DFT results

ωB97M-V/C-PCM//B3LYP-D4 run on aqueous reaction with reactants CH3C(O)OOH and SiHF(GeH3)2 and products CH3COOH and SiF(OH)(GeH3)2, 1 M undissociated species in pure water, implicit solvent only (remark: checked against only a few measurements) finished: free-energy change ΔG from reactants to products at 25 °C = -433.8 kJ mol⁻¹
r2SCAN with HSE06 band edges + a polaron self-interaction correction run on sinoite (disilicon dinitride oxide), Sr_Si defect, dopant-favourable growth limit, (Δμ_Sr, Δμ_Si) = (-3.13, -1.6) eV with respect to the elements (remark: not converged with the cell's size; not checked against measurements) finished: formation energy (charge -1, Fermi level at VBM) = 9.61 eV
DFT (r2SCAN) run on amorphous InGaZnO_x (In/Ga/Zn molar ratio 5/1/6), Zn atom (bonded to 4 O; 3.72 Å from the defect) at an O vacancy (charge +2; the missing O was bonded to 4 In; nearest metals In at 1.7 Å, In at 2.1 Å, In at 2.3 Å, In at 2.5 Å and Zn at 3.2 Å) (remark: such values missed their lab check; a learned potential made the glass; includes a lasting rearrangement of the glass) finished: ⁶⁷Zn quadrupolar coupling constant C_Q = 23.4 MHz, asymmetry ηQ of the quadrupole coupling tensor = 0.69
DFT (r2SCAN) run on model 2 of the a-SiO2/a-InGaZnO4 interface with a nearby O vacancy and added N, at a depth of 0.5 Å in amorphous InGaZnO4 from interface 2 (remark: one site in one model; the defect moves or rebonds away from this site; a lower structure may be missing; includes a wider rearrangement of the stack; not checked against measurements) finished: N binding energy at fixed charge state q = +2 (free-atom reference, positive = bound) = 1.69 eV, N binding energy with EF at the valence band edge of a-InGaZnO4 (free-atom reference, positive = bound) = 1.69 eV